Calculated properties

Task: estimate the harmonic transition-state theory on optB88-vdW//rev-vdW-DF2 result for the elementary step O2* → 2O* on Ru(0001) with an O precoverage of 5.9 × 10¹⁴ atoms/cm² (cell cross-section 1.02 nm^2) (remark: the same calculation in rev-vdW-DF2 missed its lab check on clean surfaces' barriers; no saddle, as the path falls straight to the products).
Answer: log10 of the forward rate constant in s⁻¹ at 200 °C 13.0, log10 of the forward rate constant in s⁻¹ at 300 °C 13.1, log10 of the forward rate constant in s⁻¹ at 400 °C 13.1 and log10 of the site-normalized backward rate constant in s⁻¹ at unit coverages, 300 °C -10.8

Q: What does harmonic transition-state theory on rev-vdW-DF2 give for cyclo[CH2CHCHCHCHCH]* → C6H6* + H* on Mo(110) (remark: this method missed its lab check on barriers)?
A: The log10 of the forward rate constant in s⁻¹ at 200 °C is 12.9, the log10 of the forward rate constant in s⁻¹ at 300 °C is 13.0, the log10 of the forward rate constant in s⁻¹ at 400 °C is 13.0 and the log10 of the site-normalized backward rate constant in s⁻¹ at unit coverages, 300 °C is 4.5.